Simulation summary

| crystal | space group | case | functional | remark | result |
|---|---|---|---|---|---|
| gallium(II) sulfide (GaS) | - | sheet | LDA | - | calculated band gap 2.40 eV |
| Bi2Te2Se | - | sheet | HSE06 | - | electron affinity 4.36 eV |
| PtPdGeSi | No. 4 | periodic 2/2 multilayer | PBEsol | doubtful: it includes the strain energy of another functional's geometry | formation energy -0.58 eV per atom |
| Cd2AgAuMg2 | No. 187 | - | PBE | - | formation energy -0.22 eV per atom |
| NbTaLi2O6 | No. 146 | periodic 1/1 multilayer | MACE-MPA-0 (machine-learned potential) | - | volume 11.0 Å³ per atom |
| GeSc2Se2Te2 | - | sheet, 2L, θ = 180°, Se atop Se | rev-vdW-DF2 | doubtful | work function 5.40 eV |
| fcc gold | - | - | WC | - | density of states within about 0.4 eV of the Fermi level 0.286 states/eV per atom |
| PbSiC2 | No. 186 | - | PET-OMat-S (machine-learned potential) | - | formation energy 0.85 eV per atom |
| NiCdS2 | No. 156 | - | r2SCAN | - | density of states within about 0.4 eV of the Fermi level 0.420 states/eV per atom; spin polarisation near the Fermi level -45.76 %; largest spin moment on one atom 1.213 μB |
| HgZnS2 | P3m1 | - | revTPSS | - | hole mass (harmonic mean over directions) 0.242 m_e |
| Pd2GeSi | Pmc21 | - | r2SCAN | - | density of states within about 0.4 eV of the Fermi level 0.261 states/eV per atom |
| Ba2Cd2BiAsF2 | P4mm | 1 + 1 superlattice | PBE | - | mean electron effective mass 0.20 electron masses |
| Al4NiRhCu2 | No. 25 | - | PBEsol | - | formation energy -0.55 eV per atom |
| NaAgCl2 | P4/mmm | 1 + 1 superlattice | HSE06@PBE | - | calculated band gap 2.80 eV |
| NaAsSe2 | No. 8 | - | PBEsol | - | highest zone-centre vibration of the computed cell 285.0 cm⁻¹ |
| Sn2TeS3 | No. 5 | - | LDA | - | calculated band gap 1.34 eV |
| iron(II) bromide (FeBr2) | - | sheet, two monolayers in the same orientation, bromine above iron | rev-vdW-DF2 | - | calculated band gap 0.00 eV |
| Al2SbAs | No. 26 | periodic 1/1 multilayer | PET-OMat-S (machine-learned potential) | - | bulk modulus 58 GPa |
| WMoGe2Si2 | No. 99 | periodic 1/1 multilayer | LDA | - | formation energy -0.30 eV per atom |
| PtPdSi2 | No. 31 | periodic 2/2 multilayer | MACE-MPA-0 (machine-learned potential) | - | shear modulus (Hill average) 65.41 GPa; Young's modulus (Hill average) 173.4 GPa; Poisson's ratio (Hill average) 0.326; longitudinal speed of sound in a polycrystal 5.053 km/s; transverse speed of sound in a polycrystal 2.569 km/s; elastic Debye temperature 347.7 K |
| NbTaN2 | No. 187 | - | LDA | doubtful: it includes the strain energy of another functional's geometry | formation energy -1.61 eV per atom |
| GaSe | - | sheet, two layers, turned 180°, Se over Ga | PBE+D3(BJ) | - | ionization potential 5.47 eV |
| Ta2Zr2C2PN | No. 123 | periodic 3/3 multilayer | PBEsol | - | density 9.914 g/cm³; mean distance to the nearest neighbour 2.252 Å; lattice constant a 3.311 Å; lattice constant c 28.11 Å; mean distance from N to its 6 nearest neighbours 2.290 Å; mean distance from P to its 6 nearest neighbours 2.405 Å |
| Bi2Te3 | - | sheet | MACE-MPA-0+D3(BJ) (machine-learned potential) | - | formation energy -0.15 eV per atom |